Compound  Space group  Functional  Result
rhombohedral CoSc<sub>7</sub>I<sub>12</sub>  R-3, No. 148  r2SCAN+rVV10  elastic constant (C15) 1.4 GPa
tetragonal BaSrTe<sub>4</sub>  P4/nbm, No. 125  r2SCAN+rVV10  elastic constant (C11) 57.7 GPa; elastic constant (C12) 35.8 GPa; elastic constant (C13) 19.8 GPa; elastic constant (C33) 53.8 GPa; elastic constant (C44) 20.8 GPa; elastic constant (C66) 37.0 GPa